Computed values

compound & symmetry & functional & result \\
\hline
AlFeAg2O4 & #164 & r2SCAN+U & formation energy from the elements -1.69 eV atom⁻¹ \\
Ga7PdLa2 & #115 & DFT-r2SCAN & formation energy from the elements -0.68 eV atom⁻¹ \\
Ga8Rh3Dy3 & #71 & DFT-r2SCAN & mean atomic volume 17.7 Å³ per atom \\
Ga2InCa8 & #71 & DFT-r2SCAN & distance between the nearest calcium and gallium atoms 3.19 angstrom; smallest calcium–calcium separation d_min 3.25 angstrom; distance between the nearest calcium and indium atoms 3.45 angstrom \\
RbCsAs2S4 & #5 & r2SCAN+rVV10 & energy offset between the first and second valence bands 0.18 eV \\
ZnRuLa2C & #123 & DFT-r2SCAN & width of the hyperbolic region 0.00 eV; average interband contribution to Im(ε) in the 800–2500 nm range 32 \\
V3Li2SbO8 & #166 & r2SCAN+U & energy above hull (E_hull) 10 meV atom⁻¹; calculated density 4.55 g/cm3; formation energy E_f calculated with spin–orbit coupling (SOC) -2.317 eV atom⁻¹ \\
C7H14O2Cl2 & #1 & r2SCAN+rVV10 & formation energy from the elements -0.36 eV atom⁻¹ \\